{"formula": "Mo3TiC2N2", "sg": "P-3m1", "case": "substitutional oxygen on the carbon site (OC), x_O = 25%", "xc": "LAK", "density of states within about 0.4 eV of the Fermi level [states/eV per atom]": 0.389}
{"formula": "GaAlCo6Fe4", "sg": "I4/mmm", "xc": "DFT-PBEsol", "density of states within about 0.4 eV of the Fermi level [states/eV per atom]": 0.544, "spin polarisation near the Fermi level [%]": -29.69, "largest spin moment on one atom [μB]": 2.788}
{"formula": "Pd3CoGe2Si2", "sg": "Pm", "xc": "DFT-PBEsol", "density of states within about 0.4 eV of the Fermi level [states/eV per atom]": 0.327}
{"formula": "SnSi3Ge4", "sg": "P3m1", "case": "neutral Si interstitial, 32-atom cell", "xc": "DFT (LDA)", "density of states within about 0.4 eV of the Fermi level [states/eV per atom]": 0.144}
{"formula": "Pt2NbSi3", "sg": "Pmc2_1", "xc": "DFT-PBE", "density of states within about 0.4 eV of the Fermi level [states/eV per atom]": 0.305}
{"formula": "AlSc", "sg": "R-3m", "case": "neutral hydrogen in an interstitial position (H_i), 32-atom supercell at +4.5% (111) epitaxial strain", "xc": "DFT-PBE", "density of states within about 0.4 eV of the Fermi level [states/eV per atom]": 0.625}
{"formula": "Hf4C3N", "sg": "Pm-3m", "case": "substitutional oxygen on the carbon site (OC), substituted fraction x = 1/12", "xc": "DFT-PBE", "density of states within about 0.4 eV of the Fermi level [states/eV per atom]": 0.180}
{"formula": "InGaSb2", "sg": "P3m1", "xc": "DFT-PBE", "density of states within about 0.4 eV of the Fermi level [states/eV per atom]": 0.033}
{"formula": "SnMg14Li", "sg": "Amm2", "case": "neutral lithium on the magnesium site (LiMg) (site 7 of 7), 32-atom simulation cell", "xc": "PW91", "density of states within about 0.4 eV of the Fermi level [states/eV per atom]": 0.390}
{"formula": "Al4Ag3", "sg": "I4/mmm", "case": "substitutional gold on the silver site (AuAg) (next to 12 Ag), substituted fraction x = 1/15", "xc": "r2SCAN+D3(BJ)-ATM", "density of states within about 0.4 eV of the Fermi level [states/eV per atom]": 0.286}
{"formula": "Al", "sg": "Fm-3m", "case": "In substituting for Al, 12.5% In", "xc": "rev-vdW-DF2", "density of states within about 0.4 eV of the Fermi level [states/eV per atom]": 0.412}
{"formula": "Zr2CS MAX phase", "sg": "P6_3/mmc", "case": "substitutional hafnium on the zirconium site (HfZr), substituted fraction x = 1/16", "xc": "DFT-r2SCAN", "density of states within about 0.4 eV of the Fermi level [states/eV per atom]": 0.220}
{"formula": "In4Te5S", "case": "2D sheet", "xc": "DFT-PBE", "density of states within about 0.4 eV of the Fermi level [states/eV per atom]": 0.328}
{"formula": "Pt5S2Se8", "sg": "P-3m1", "xc": "rev-vdW-DF2", "density of states within about 0.4 eV of the Fermi level [states/eV per atom]": 0.231}
{"formula": "MoWTa2P4", "sg": "Cm", "case": "substitutional arsenic on the phosphorus site (AsP) (next to 2 Mo and 4 Ta), x_As = 8.33%", "xc": "DFT-PBEsol", "density of states within about 0.4 eV of the Fermi level [states/eV per atom]": 0.405}
{"formula": "NbHfN2", "sg": "P-3m1", "case": "substitutional bismuth on the niobium site (BiNb), substituted fraction x = 1/8", "xc": "DFT (LDA)", "density of states within about 0.4 eV of the Fermi level [states/eV per atom]": 0.264}